LiAl2SbO6 in R3 was studied in DFT-HSE06, where its calculated bandgap energy equals 5.11 eV. Mo5O14 (molybdenum oxide) in P-1 was studied in DFT-HSE06, where its maximum absolute site-projected moment within Mo spheres equals 0.98 μB and its maximum absolute site-projected moment within O spheres equals 0.11 μB. CaIrSi2 (calcium iridium silicide) in Cmcm was studied in DFT-r2SCAN, where its L* equals 71, its redness (a*) equals 6, its color parameter b* equals 3 and its C* value in CIELAB color space equals 7. C6H15NO8 in P21 was studied in r²SCAN+rVV10, where its principal EFG component V_zz at the N site equals 2.20 ×10²¹ V/m², its η_Q(N) equals 0.54, its magnitude of the N quadrupole coupling constant equals 1.09 MHz and its highest zero-field quadrupole resonance frequency of the N nuclei equals 0.963 MHz. Within DFT-r2SCAN, GaCr3VSe8 (gallium chromium vanadium selenide) in R3m is found to have an on-site magnetic moment m_Ga of 0.04 μB, an on-site magnetic moment m_Cr of 2.85 μB and an on-site magnetic moment m_V of 1.62 μB. AgNb3O8 (silver niobium oxide) in Ibam was studied in DFT-r2SCAN, where its principal EFG component V_zz at the Ag site equals 4.56 ×10²¹ V/m² and its η_Q(Ag) equals 0.59. Within DFT-r2SCAN, the Hf-Nb-Ir compound Hf6NbIr5 in Cmmm is found to have a nearest-neighbour bond length d(Hf–Ir) of 2.81 Å and a nearest-neighbour bond length d(Hf–Nb) of 2.84 Å. Within r²SCAN+rVV10, tin-119 Mössbauer spectra of RbSnBr2F in P2_1/m is found to have a Sn isomer shift relative to CaSnO3 or SnO2 of 3.67 mm/s, a Sn quadrupole splitting of 1.28 mm/s, a principal EFG component V_zz at the Sn site of -15.3 ×10²¹ V/m² and a η_Q(Sn) of 0.18. ordered CuAlTe0.5S1.5 in C2 was studied in DFT-r2SCAN, where its effective mass of electrons equals 0.29 m0. Within r²SCAN+rVV10, ordered AgTe1.5S0.5 in Cc is found to have an elastic modulus c44 of 21.3 GPa, an elastic modulus c55 of 14.0 GPa, an elastic modulus c66 of 15.9 GPa, an elastic modulus c15 of -0.6 GPa, an elastic modulus c25 of -13.8 GPa and an elastic modulus c35 of -10.7 GPa. the Hf-Co-Ir compound HfCo2Ir in P4/mmm was studied in DFT-r2SCAN, where its magnitude of the Co quadrupole coupling constant equals 37.8 MHz and its highest zero-field quadrupole resonance frequency of the Co nuclei equals 8.11 MHz. Nb3MnGa2C2 (niobium manganese gallium carbide) in P3m1 was studied in DFT-r2SCAN, where its volume magnetization μ_0M equals 0.31 T and its spin polarization at E_F equals -23 %. Within r²SCAN+U, LiBaPuBr6 (lithium barium plutonium bromide) in P-31c is found to have an atomic volume of 35.6 Å^3/atom. Within DFT-r2SCAN, the Ta-Ir-Pd compound TaIrPd in Cmcm is found to have an interband ε_2 averaged over 800–2500 nm of 29. Cs2PtBr4Cl2 in I4/mmm was studied in r²SCAN+rVV10, where its mean Bader basin volume V_Bader of Cs equals 35.6 Å^3, its mean Bader basin volume V_Bader of Pt equals 15.4 Å^3, its mean Bader basin volume V_Bader of Br equals 34.4 Å^3 and its mean Bader basin volume V_Bader of Cl equals 30.1 Å^3. Cm6ZrO12 in R-3 was studied in DFT-r2SCAN, where its atomic volume equals 14.7 Å^3/atom. Within r²SCAN+U+rVV10, C8H8Cu3Na2O16 in P-1 is found to have a ⟨q_Bader⟩(Na) of 0.90 e, a ⟨q_Bader⟩(Cu) of 1.25 e, a ⟨q_Bader⟩(H) of 0.09 e, a ⟨q_Bader⟩(C) of 1.70 e and a ⟨q_Bader⟩(O) of -1.25 e. Within r²SCAN+rVV10, C13H11N3O7 in P21 is found to have an E_f of -0.26 eV atom⁻¹. LiCeYS4 (lithium cerium yttrium sulfide) in Imma was studied in DFT-HSE06, where its calculated bandgap energy equals 2.28 eV. YbFe2Si2 in I4/mmm was studied in DFT-r2SCAN, where its DOS at E_F equals 0.87 per eV per atom. Within r²SCAN+rVV10, Ag2HgGeTe2Se2 in Fmm2 is found to have a principal EFG component V_zz at the Te site of -45.2 ×10²¹ V/m², a η_Q(Te) of 0.96, a principal EFG component V_zz at the Se site of 28.1 ×10²¹ V/m² and a η_Q(Se) of 0.28. La4PdN in C2/c was studied in DFT-r2SCAN, where its nearest-neighbour bond length d(La–N) equals 2.50 Å and its nearest-neighbour bond length d(La–Pd) equals 2.89 Å. K2Cr2US6 in C2/m was studied in DFT-r2SCAN, where its bulk elastic modulus equals 43 GPa. ScHBrCl in P-6m2 was studied in r²SCAN with spin–orbit coupling, where its magnitude of the valence-band spin splitting equals 3 meV and its energy separation of the spin-split conduction bands equals 0.00 meV.